DFT results

| crystal | space group | case | method | remark | result | observed |
|---|---|---|---|---|---|---|
| TiAs₂O₆F₂ | P3̄m1 | - | AK13 | - | theoretical smallest valence-to-conduction band gap at the same k-point 2.888 eV | - |
| Ca₆W₂N₆O | R3̄ | at 9 GPa | HSE | - | theoretical band-gap energy 1.97 eV | - |
| sodium aluminum tungstate | P3̄m1 | - | MS0 | - | lowest photon energy hν with α ≥ 10 μm⁻¹ 5.051 eV; optical reflectivity at a wavelength of 589 nm 10.70 %; real refractive index (589 nm) 1.972; k (589 nm) 0.000; real refractive index (193 nm) 1.694; k (193 nm) 0.758 | NaAlW2O8 (orthorhombic): refractive index = 1.702 (at 589 nm, greatest principal value) |
| Ti₃VO₈ | Immm | -1.5% isotropic strain within the (100) plane | r²SCAN | - | V/N 10.1 Å³/atom | - |
| Gd₂B₃C₂ | Cmmm | - | GGA-PBEsol | - | cell parameter a 3.383 Å; cell length b 13.65 Å; c lattice constant 3.665 Å; theoretical density 7.280 g/cm³; mean distance to the closest neighbouring atom 1.777 Å; shortest C nearest-neighbour distance 1.440 Å | - |
| Ti₄W₅ | I4/mmm | - | GGA-PBEsol | - | softest optical mode frequency at q = 0 (negative if unstable) 106.0 cm-1 | - |
| Sr2RhCoSi2 | P-4m2 | +3.6% biaxial strain in the (001) plane | r²SCAN | - | cell parameter a 4.128 Å; c lattice constant 8.685 Å; theoretical density 4.412 g/cm³; mean distance to the closest neighbouring atom 2.661 Å; shortest Sr nearest-neighbour distance 3.266 Å; maximum first-shell bond length around strontium 3.325 Å | - |
| Sc₂Si₄O₁₁ | P1̄ | - | rev-vdW-DF2 | doubtful | orientationally averaged effective hole mass (harmonic average) 5.993 mₑ | - |
| NbMoAl₆ | P4/mmm | - | HSE | - | V/N 15.3 Å³/atom | - |
| Ga₂SiGeO₆ | P31m | at 3 GPa | r²SCAN | - | theoretical smallest valence-to-conduction band gap at the same k-point 4.031 eV | - |
| TiNi₄Sn₃ | I4/mmm | - | MACE-MPA-0 (machine-learned potential) | - | heat of formation -0.19 eV atom⁻¹ | - |
| ordered PbS₀.₅Se₀.₅ | - | nanosheet, both in-plane lattice constants changed by +0.8% | r²SCAN | - | electron effective mass m* 0.17 mₑ | - |
| GeWSSe₃ | Pm | - | rVV10 | - | average DOS within approximately ±0.2 eV of the Fermi level 0.217 states/eV per atom | - |
| Bi₂TeO₆ | Cmce | -2% isotropic strain within the (100) plane | GGA-PBEsol | - | total energy per atom referenced to zero strain 8.286 meV per atom; average in-plane stress (tensile positive) -4.727 GPa | - |
| MgZn₅Se₂Te₄ | P3m1 | +2.4% isotropic strain within the (0001) plane | r²SCAN | - | orientationally averaged effective hole mass (harmonic average) 0.337 mₑ; total energy per atom referenced to zero strain 9.397 meV per atom; average in-plane stress (tensile positive) 2.262 GPa | - |
| Mg₂SiGeP₂As₂ | P1 | ordered, space group P1, 58% unlike pairs | PET-OMat-S+D3(BJ) (machine-learned potential) | - | bulk modulus K 65 GPa | - |
| strontium sulphide | Pm3̄m | at 4.5 GPa | SOGGA11-X | - | theoretical band-gap energy 4.28 eV | SrS (Fm-3m) at ambient pressure: band gap = 4.1 eV (298 K) |
| YPb2TaO6 | I4/m | at 6 GPa | HSE | - | cell parameter a 5.742 Å; c lattice constant 8.359 Å; theoretical density 9.402 g/cm³; mean distance to the closest neighbouring atom 2.121 Å; mean Y-site bond distance (CN = 6) 2.206 Å | - |
| SnMg₂S₃ | P3m1 | - | r²SCAN | - | electron effective mass m* 0.71 mₑ | - |
| HfIn2F8 | C2/m | - | LDA | - | heat of formation -3.19 eV atom⁻¹ | - |
| LaYH2I4 | C2/m | on the lattice of LaScH2I4 | HSE06+D3(BJ) | - | theoretical smallest valence-to-conduction band gap at the same k-point 3.922 eV; orientationally averaged effective hole mass (harmonic average) 1.534 mₑ | - |
| NbWS₄ | P2/m | - | rev-vdW-DF2 | - | real refractive index (193 nm) 1.962; k (193 nm) 2.263; softest optical mode frequency at q = 0 (negative if unstable) 78.03 cm-1 | - |
| Mo₂CoPtAl₈ | R3 | -4.5% isotropic strain within the (101̄0) plane | MVS | - | theoretical band-gap energy 0.00 eV | - |
| TiNbGa₂As₂ | P4mm | - | PET-OMAD-S (machine-learned potential) | - | G_VRH 59.77 GPa; modulus of elasticity (Hill average) 153.8 GPa; C11 181.4 GPa; C12 104.4 GPa; C13 75.98 GPa; C33 204.8 GPa | - |